At the WC level, the point defect Li(i)^× in triclinic V5O12 (space group #1) (supercell of 34 atoms, under oxygen-rich conditions) (remark: doubtful: it includes the strain energy of another functional's geometry) shows a formation enthalpy of -3.28 eV.
At the DFT-LDA level, the point defect Va(Cu)^× in monoclinic FrCuCl3 (space group #15) (30-atom cell, μ_i = μ_i(pure element)) (remark: doubtful: it includes the strain energy of another functional's geometry) shows a formation enthalpy of 2.13 eV.
According to rMS-RPBEl, a neutral H interstitial in Hf3PdNiAuAl3 (space group P3) (27-atom cell, from the pure elements) (remark: doubtful: it includes the strain energy of another functional's geometry) has a formation enthalpy of 0.26 eV.
According to HSE06 hybrid DFT, the point defect Va(Y)^× (next to 3 S and 3 Se) in trigonal Y3SeS2 (space group #164) (24-atom cell, μ_i = μ_i(pure element)) (remark: doubtful: it includes the strain energy of another functional's geometry) has a formation enthalpy of 0.63 eV.